Simulation summary

Measurements on HfTiO4 (orthorhombic, Pbcn) find an optical gap of 3.42 eV (nanostructure, nanocrystalline sputtered film, allowed indirect transition, optical transmission). PBEsol+U predicts that a (100)-oriented surface of HfTiO4 (hafnium titanate) (I-4m2) (7.8 Å thin film) has a computed band gap of 3.19 eV.
r²SCAN predicts that a neutral Nb vacancy in a sheet of WNbS3Se (simulation box of 36 atoms) (remark: doubtful) has an electronic density of states near the Fermi level (within about 0.4 eV) of 0.463 states/eV per atom.